First-principles data

## loss of one H atom from adsorbed HCOOH to the Mo(321) surface, leaving HCOO* and H*
rev-vdW-DF2 results
remark: this method missed its lab check
activation barrier from the adsorbed reactant: 0.60 eV
energy of the transition state relative to the gas-phase reactant: -1.16 eV

## the reaction CH3C(C)CH3* → CH3C(C)CH2* + H* on Ru(10-15)
rev-vdW-DF2 results
remark: this method missed its lab check
activation barrier from the adsorbed reactant: 0.04 eV

## breakdown of CHC already adsorbed on rhodium (111) into CH* and adsorbed C
r2SCAN+rVV10//rev-vdW-DF2 results
remark: the same calculation in rev-vdW-DF2 missed its lab check; the slab's lower magnetic state isn't used
activation barrier from the adsorbed reactant: 0.85 eV

## elementary step SiBr3N(CH3)2* + * → N(CH3)2* + SiBr3* on tetragonal MoSi2(112) with Si termination
optB88-vdW//rev-vdW-DF2 results
remark: the same calculation in rev-vdW-DF2 missed its lab check; only an estimate, as no saddle converged
activation barrier from the adsorbed reactant: 0.86 eV
energy of the transition state relative to the gas-phase reactant: -0.26 eV